DFT results

SrIr4B4 (space group P4_2/n), (310) surface
functional: DFT (PBEsol)
surface energy: 1.8 J/m2

Y3AlN2 (space group P6_3/mmc), (20-21) surface
functional: r2SCAN meta-GGA
surface energy: 1.2 J/m2

MnWO4 (space group P2/c), (010) surface
functional: r2SCAN+U
surface energy: 0.5 J/m2

YMnAl (space group Imma), (001) surface
functional: r2SCAN meta-GGA
surface energy: 1.5 J/m2

K4P2O6·4H2O (space group Cc), (11-1) surface
functional: r2SCAN+rVV10
surface energy: 0.4 J/m2

Zr5TiN6 (space group C2/m), (131) surface
functional: r2SCAN meta-GGA
surface energy: 1.5 J/m2

Fe5Ga3Ge2 (space group Cmcm), (041) surface
functional: r2SCAN meta-GGA
surface energy: 1.5 J/m2

SrCaAl4O8 (space group Imm2), (101) surface
functional: r2SCAN meta-GGA
surface energy: 1.6 J/m2